Simulation summary

At the DFT (r2SCAN) level, NaHf2B5 [No. 166] shows an elastic shear modulus of 61 GPa and a Young's modulus E of 155 GPa.
At the DFT (r2SCAN) level, Lu2ZnSe4 [No. 166] shows an elastic shear modulus of 29 GPa and a Young's modulus E of 76 GPa.
At the r2SCAN+U level, Cu2MoO6 [No. 136] shows an elastic shear modulus of 89 GPa and a Young's modulus E of 232 GPa.
At the DFT (r2SCAN) level, LaHf3N4 [P63/mmc] shows an elastic shear modulus of 146 GPa and a Young's modulus E of 358 GPa.